* melt-quenched amorphous InGaZnO4 (quench rate 270 K/ps), Ga atom (bonded to 5 O; 2.81 Å from the defect) at interstitial H (charge +1; as a hydroxyl; nearest metals In at 2.6 Å, In at 2.7 Å, In at 2.8 Å, Ga at 2.8 Å and Zn at 2.9 Å): LAK on r²SCAN geometries (remark: such values missed their lab check; a learned potential made the glass; includes a lasting rearrangement of the glass) quadrupole coupling C_Q of ⁷¹Ga -26.8 MHz